Calculated properties

| Compound | Space group | System | Theory | Remark | Result |
|---|---|---|---|---|---|
| LaSi<sub>2</sub> | I4<sub>1</sub>/amd, No. 141 | 0.2 at% Si above stoichiometry | r²SCAN + transition-state theory with r²SCAN vibrations | this method missed its lab check on diffusion in compounds; leaves out a mechanism that could be faster; a lower path may exist | diffusion activation energy Q of Si in the c direction at 300 °C (net atomic transport, not tracer) 1.78 eV; lg D of Si parallel to c at 100 °C, mass-transport diffusivity rather than tracer diffusivity, D in cm² s⁻¹ -24.8; lg D of Si parallel to c at 300 °C, mass-transport diffusivity rather than tracer diffusivity, D in cm² s⁻¹ -16.4; lg D of Si parallel to c at 400 °C, mass-transport diffusivity rather than tracer diffusivity, D in cm² s⁻¹ -14.1; pre-exponential factor of the net-transport (non-tracer) diffusion coefficient of Si along the c axis 0.2 cm²/s; activation volume ΔV* of the net-transport diffusion coefficient of Si along c (not the tracer coefficient) 0.92 atomic volumes |
| VSi<sub>2</sub> | P6<sub>2</sub>22, No. 180 | at stoichiometry | RPBE + transition-state theory with r²SCAN vibrations | the same calculation in r2SCAN missed its lab check on diffusion in compounds; leaves out a mechanism that could be faster; a lower path may exist | in-plane (basal) diffusion activation energy Q of Si at 300 °C (net atomic transport, not tracer) 2.47 eV; base-10 logarithm of the in-plane (basal) diffusion coefficient of Si for net transport rather than tracer motion, in cm²/s, at 100 °C -34.7; base-10 logarithm of the in-plane (basal) diffusion coefficient of Si for net transport rather than tracer motion, in cm²/s, at 300 °C -23.0; base-10 logarithm of the in-plane (basal) diffusion coefficient of Si for net transport rather than tracer motion, in cm²/s, at 400 °C -19.8 |
| CaSi | Cmcm, No. 63 | 0.2 at% Si above stoichiometry | RPBE + transition-state theory with r²SCAN vibrations | the same calculation in r2SCAN missed its lab check on diffusion in compounds; a lower path may exist | -d ln D/d(1/k<sub>BT</sub>) at 300 °C, D being the net-transport (not tracer) diffusivity of Si along a 0.90 eV; log₁₀(D<sub>a</sub> / cm² s⁻¹) for net Si transport at 100 °C (non-tracer) -18.6; log₁₀(D<sub>a</sub> / cm² s⁻¹) for net Si transport at 300 °C (non-tracer) -14.3; log₁₀(D<sub>a</sub> / cm² s⁻¹) for net Si transport at 400 °C (non-tracer) -13.1 |
| ZrSi<sub>2</sub> | Cmcm, No. 63 | at stoichiometry | r²SCAN + transition-state theory with r²SCAN vibrations | this method missed its lab check on diffusion in compounds; a lower path may exist | diffusion activation energy Q of Si in the c direction at 300 °C (net atomic transport, not tracer) 1.47 eV; lg D of Si parallel to c at 100 °C, mass-transport diffusivity rather than tracer diffusivity, D in cm² s⁻¹ -22.2; lg D of Si parallel to c at 300 °C, mass-transport diffusivity rather than tracer diffusivity, D in cm² s⁻¹ -15.3; lg D of Si parallel to c at 400 °C, mass-transport diffusivity rather than tracer diffusivity, D in cm² s⁻¹ -13.3; pre-exponential factor of the net-transport (non-tracer) diffusion coefficient of Si along the c axis 0.004 cm²/s; activation volume ΔV* of the net-transport diffusion coefficient of Si along c (not the tracer coefficient) 0.72 atomic volumes |
| IrSi | Pnma, No. 62 | 0.2 at% Ir above stoichiometry | RPBE + transition-state theory with r²SCAN vibrations | the same calculation in r2SCAN missed its lab check on diffusion in compounds; the perfect crystal would probably distort at 0 K; the crystal distorts easily, so it may depend on the cell; may not be converged with the cell's size; a lower path may exist | -d ln D/d(1/k<sub>BT</sub>) at 300 °C, D being the net-transport (not tracer) diffusivity of Si along b 1.07 eV; log₁₀ of the b-axis Si diffusivity for net mass transport (not the tracer diffusivity) in cm²/s at 100 °C -20.8; log₁₀ of the b-axis Si diffusivity for net mass transport (not the tracer diffusivity) in cm²/s at 300 °C -15.7; log₁₀ of the b-axis Si diffusivity for net mass transport (not the tracer diffusivity) in cm²/s at 400 °C -14.3 |
| TiSi<sub>2</sub> | Cmcm, No. 63 | 0.2 at% Ti above stoichiometry | r²SCAN + transition-state theory with r²SCAN vibrations | this method missed its lab check on diffusion in compounds; leaves out a mechanism that could be faster; a lower path may exist | -d ln D/d(1/k<sub>BT</sub>) at 300 °C, D being the net-transport (not tracer) diffusivity of Si along b 1.84 eV; log₁₀ of the b-axis Si diffusivity for net mass transport (not the tracer diffusivity) in cm²/s at 100 °C -27.4; log₁₀ of the b-axis Si diffusivity for net mass transport (not the tracer diffusivity) in cm²/s at 300 °C -18.7; log₁₀ of the b-axis Si diffusivity for net mass transport (not the tracer diffusivity) in cm²/s at 400 °C -16.3; frequency factor D<sub>0</sub> of the silicon net-transport diffusivity (not the tracer value), b-axis direction 0.003 cm²/s; activation volume for net-transport (non-tracer) diffusion of Si along the b axis 0.58 atomic volumes |
| CoSi2 | Fm-3m | stoichiometric crystal | RPBE + transition-state theory with r²SCAN vibrations | the same calculation in r2SCAN missed its lab check on diffusion in compounds; a lower path may exist | local Arrhenius slope at 300 °C, as an activation energy, of the net-transport (not tracer) diffusivity of Si 3.42 eV |
| Hf<sub>2</sub>Si | I4/mcm, No. 140 | at stoichiometry | RPBE + transition-state theory with r²SCAN vibrations | the same calculation in r2SCAN missed its lab check on diffusion in compounds; a lower path may exist | in-plane (basal) diffusion activation energy Q of Si at 300 °C (net atomic transport, not tracer) 5.86 eV; base-10 logarithm of the in-plane (basal) diffusion coefficient of Si for net transport rather than tracer motion, in cm²/s, at 100 °C -78.5; base-10 logarithm of the in-plane (basal) diffusion coefficient of Si for net transport rather than tracer motion, in cm²/s, at 300 °C -50.9; base-10 logarithm of the in-plane (basal) diffusion coefficient of Si for net transport rather than tracer motion, in cm²/s, at 400 °C -43.2 |
| NiSi<sub>2</sub> | Fm-3m, No. 225 | at stoichiometry | PBEsol + transition-state theory with r²SCAN vibrations | the same calculation in r2SCAN missed its lab check on diffusion in compounds; which defect holds an off-stoichiometry is unsure; leaves out a mechanism that could be faster | local Arrhenius slope at 300 °C, as an activation energy, of the net-transport (not tracer) diffusivity of Si 2.02 eV; base-10 logarithm of the net-transport diffusion coefficient of silicon, as distinct from its tracer value, in cm²/s at 100 °C -28.9; base-10 logarithm of the net-transport diffusion coefficient of silicon, as distinct from its tracer value, in cm²/s at 300 °C -19.4; base-10 logarithm of the net-transport diffusion coefficient of silicon, as distinct from its tracer value, in cm²/s at 400 °C -16.7 |
| HfSi<sub>2</sub> | Cmcm, No. 63 | 0.2 at% Hf above stoichiometry | PBEsol + transition-state theory with r²SCAN vibrations | the same calculation in r2SCAN missed its lab check on diffusion in compounds; a lower path may exist | diffusion activation energy Q of Si in the c direction at 300 °C (net atomic transport, not tracer) 0.35 eV; lg D of Si parallel to c at 100 °C, mass-transport diffusivity rather than tracer diffusivity, D in cm² s⁻¹ -9.5; lg D of Si parallel to c at 300 °C, mass-transport diffusivity rather than tracer diffusivity, D in cm² s⁻¹ -7.9; lg D of Si parallel to c at 400 °C, mass-transport diffusivity rather than tracer diffusivity, D in cm² s⁻¹ -7.4 |
| RhSi | Pnma, No. 62 | 0.2 at% Rh above stoichiometry | RPBE + transition-state theory with r²SCAN vibrations | the same calculation in r2SCAN missed its lab check on diffusion in compounds; a lower path may exist | -d ln D/d(1/k<sub>BT</sub>) at 300 °C, D being the net-transport (not tracer) diffusivity of Si along b 0.74 eV; log₁₀ of the b-axis Si diffusivity for net mass transport (not the tracer diffusivity) in cm²/s at 100 °C -16.5; log₁₀ of the b-axis Si diffusivity for net mass transport (not the tracer diffusivity) in cm²/s at 300 °C -13.0; log₁₀ of the b-axis Si diffusivity for net mass transport (not the tracer diffusivity) in cm²/s at 400 °C -12.0 |
| Ni<sub>2</sub>Si | Pnma, No. 62 | 0.2 at% Ni above stoichiometry | PBEsol + transition-state theory with r²SCAN vibrations | the same calculation in r2SCAN missed its lab check on diffusion in compounds; a lower path may exist | diffusion activation energy Q of Si in the c direction at 300 °C (net atomic transport, not tracer) 2.72 eV; lg D of Si parallel to c at 100 °C, mass-transport diffusivity rather than tracer diffusivity, D in cm² s⁻¹ -39.4; lg D of Si parallel to c at 300 °C, mass-transport diffusivity rather than tracer diffusivity, D in cm² s⁻¹ -26.6; lg D of Si parallel to c at 400 °C, mass-transport diffusivity rather than tracer diffusivity, D in cm² s⁻¹ -23.0 |
| YSi | Cmcm, No. 63 | at stoichiometry | PBEsol + transition-state theory with r²SCAN vibrations | the same calculation in r2SCAN missed its lab check on diffusion in compounds; a lower path may exist | -d ln D/d(1/k<sub>BT</sub>) at 300 °C, D being the net-transport (not tracer) diffusivity of Si along a 4.18 eV; log₁₀(D<sub>a</sub> / cm² s⁻¹) for net Si transport at 100 °C (non-tracer) -56.6; log₁₀(D<sub>a</sub> / cm² s⁻¹) for net Si transport at 300 °C (non-tracer) -36.9; log₁₀(D<sub>a</sub> / cm² s⁻¹) for net Si transport at 400 °C (non-tracer) -31.4 |
| Mo3Si | Pm-3n | 0.2 at.% excess Mo | RPBE + transition-state theory with r²SCAN vibrations | the same calculation in r2SCAN missed its lab check on diffusion in compounds; a lower path may exist | local Arrhenius slope at 300 °C, as an activation energy, of the net-transport (not tracer) diffusivity of Si 5.12 eV; base-10 logarithm of the net-transport diffusion coefficient of silicon, as distinct from its tracer value, in cm²/s at 100 °C -72.1; base-10 logarithm of the net-transport diffusion coefficient of silicon, as distinct from its tracer value, in cm²/s at 300 °C -48.0; base-10 logarithm of the net-transport diffusion coefficient of silicon, as distinct from its tracer value, in cm²/s at 400 °C -41.3 |
| HfSi | Pnma, No. 62 | 0.2 at% Si above stoichiometry | RPBE + transition-state theory with r²SCAN vibrations | the same calculation in r2SCAN missed its lab check on diffusion in compounds; a lower path may exist | -d ln D/d(1/k<sub>BT</sub>) at 300 °C, D being the net-transport (not tracer) diffusivity of Si along a 3.95 eV; log₁₀(D<sub>a</sub> / cm² s⁻¹) for net Si transport at 100 °C (non-tracer) -54.8; log₁₀(D<sub>a</sub> / cm² s⁻¹) for net Si transport at 300 °C (non-tracer) -36.2; log₁₀(D<sub>a</sub> / cm² s⁻¹) for net Si transport at 400 °C (non-tracer) -31.1 |
| PdSi | Pnma, No. 62 | 0.2 at% Pd above stoichiometry | r²SCAN + transition-state theory with r²SCAN vibrations | this method missed its lab check on diffusion in compounds; a lower path may exist | -d ln D/d(1/k<sub>BT</sub>) at 300 °C, D being the net-transport (not tracer) diffusivity of Si along b 0.93 eV; log₁₀ of the b-axis Si diffusivity for net mass transport (not the tracer diffusivity) in cm²/s at 100 °C -16.4; log₁₀ of the b-axis Si diffusivity for net mass transport (not the tracer diffusivity) in cm²/s at 300 °C -12.0; log₁₀ of the b-axis Si diffusivity for net mass transport (not the tracer diffusivity) in cm²/s at 400 °C -10.8; frequency factor D<sub>0</sub> of the silicon net-transport diffusivity (not the tracer value), b-axis direction 0.0001 cm²/s; activation volume for net-transport (non-tracer) diffusion of Si along the b axis 0.28 atomic volumes |
| TaSi2 | P6222 | 0.2 at.% excess Si | RPBE + transition-state theory with r²SCAN vibrations | the same calculation in r2SCAN missed its lab check on diffusion in compounds; a lower path may exist | diffusion activation energy Q of Si in the c direction at 300 °C (net atomic transport, not tracer) 3.47 eV; lg D of Si parallel to c at 100 °C, mass-transport diffusivity rather than tracer diffusivity, D in cm² s⁻¹ -46.9; lg D of Si parallel to c at 300 °C, mass-transport diffusivity rather than tracer diffusivity, D in cm² s⁻¹ -30.6; lg D of Si parallel to c at 400 °C, mass-transport diffusivity rather than tracer diffusivity, D in cm² s⁻¹ -26.1 |
| OsSi | Pm-3m, No. 221 | 0.2 at% Si above stoichiometry | RPBE + transition-state theory with r²SCAN vibrations | the same calculation in r2SCAN missed its lab check on diffusion in compounds; a lower path may exist | local Arrhenius slope at 300 °C, as an activation energy, of the net-transport (not tracer) diffusivity of Si 3.81 eV; base-10 logarithm of the net-transport diffusion coefficient of silicon, as distinct from its tracer value, in cm²/s at 100 °C -49.9; base-10 logarithm of the net-transport diffusion coefficient of silicon, as distinct from its tracer value, in cm²/s at 300 °C -31.9; base-10 logarithm of the net-transport diffusion coefficient of silicon, as distinct from its tracer value, in cm²/s at 400 °C -27.0 |
| TiSi | Pnma, No. 62 | 0.2 at% Si above stoichiometry | RPBE + transition-state theory with r²SCAN vibrations | the same calculation in r2SCAN missed its lab check on diffusion in compounds; leaves out a mechanism that could be faster; a lower path may exist | -d ln D/d(1/k<sub>BT</sub>) at 300 °C, D being the net-transport (not tracer) diffusivity of Si along a 3.02 eV; log₁₀(D<sub>a</sub> / cm² s⁻¹) for net Si transport at 100 °C (non-tracer) -43.0; log₁₀(D<sub>a</sub> / cm² s⁻¹) for net Si transport at 300 °C (non-tracer) -28.7; log₁₀(D<sub>a</sub> / cm² s⁻¹) for net Si transport at 400 °C (non-tracer) -24.8 |
| Ta<sub>2</sub>Si | I4/mcm, No. 140 | 0.2 at% Ta above stoichiometry | r²SCAN + transition-state theory with r²SCAN vibrations | this method missed its lab check on diffusion in compounds; a lower path may exist | in-plane (basal) diffusion activation energy Q of Si at 300 °C (net atomic transport, not tracer) 5.72 eV; base-10 logarithm of the in-plane (basal) diffusion coefficient of Si for net transport rather than tracer motion, in cm²/s, at 100 °C -77.3; base-10 logarithm of the in-plane (basal) diffusion coefficient of Si for net transport rather than tracer motion, in cm²/s, at 300 °C -50.2; base-10 logarithm of the in-plane (basal) diffusion coefficient of Si for net transport rather than tracer motion, in cm²/s, at 400 °C -42.8; pre-exponential factor of the net-transport (non-tracer) diffusion coefficient of Si in the basal plane 1 cm²/s; activation volume for net-transport (non-tracer) diffusion of Si in the basal plane 1.10 atomic volumes |
| Rh<sub>2</sub>Si | Pnma, No. 62 | 0.2 at% Rh above stoichiometry | PBEsol + transition-state theory with r²SCAN vibrations | the same calculation in r2SCAN missed its lab check on diffusion in compounds; a lower path may exist | -d ln D/d(1/k<sub>BT</sub>) at 300 °C, D being the net-transport (not tracer) diffusivity of Si along a 3.40 eV; log₁₀(D<sub>a</sub> / cm² s⁻¹) for net Si transport at 100 °C (non-tracer) -48.5; log₁₀(D<sub>a</sub> / cm² s⁻¹) for net Si transport at 300 °C (non-tracer) -32.6; log₁₀(D<sub>a</sub> / cm² s⁻¹) for net Si transport at 400 °C (non-tracer) -28.2 |
| Pd2Si | P-62m | 0.2 at.% excess Si | r²SCAN + transition-state theory with r²SCAN vibrations | this method missed its lab check on diffusion in compounds; the crystal distorts easily, so it may depend on the cell; a lower path may exist | diffusion activation energy Q of Si in the c direction at 300 °C (net atomic transport, not tracer) 0.00 eV; activation volume ΔV* of the net-transport diffusion coefficient of Si along c (not the tracer coefficient) 0.00 atomic volumes |
| W<sub>5</sub>Si<sub>3</sub> | I4/mcm, No. 140 | at stoichiometry | RPBE + transition-state theory with r²SCAN vibrations | the same calculation in r2SCAN missed its lab check on diffusion in compounds; leaves out a mechanism that could be faster; a lower path may exist | in-plane (basal) diffusion activation energy Q of Si at 300 °C (net atomic transport, not tracer) 6.03 eV; base-10 logarithm of the in-plane (basal) diffusion coefficient of Si for net transport rather than tracer motion, in cm²/s, at 100 °C -78.5; base-10 logarithm of the in-plane (basal) diffusion coefficient of Si for net transport rather than tracer motion, in cm²/s, at 300 °C -50.3; base-10 logarithm of the in-plane (basal) diffusion coefficient of Si for net transport rather than tracer motion, in cm²/s, at 400 °C -42.4 |
| Pt<sub>2</sub>Si | I4/mmm, No. 139 | at stoichiometry | RPBE + transition-state theory with r²SCAN vibrations | the same calculation in r2SCAN missed its lab check on diffusion in compounds; a lower path may exist | in-plane (basal) diffusion activation energy Q of Si at 300 °C (net atomic transport, not tracer) 3.01 eV; base-10 logarithm of the in-plane (basal) diffusion coefficient of Si for net transport rather than tracer motion, in cm²/s, at 100 °C -42.6; base-10 logarithm of the in-plane (basal) diffusion coefficient of Si for net transport rather than tracer motion, in cm²/s, at 300 °C -28.5; base-10 logarithm of the in-plane (basal) diffusion coefficient of Si for net transport rather than tracer motion, in cm²/s, at 400 °C -24.5 |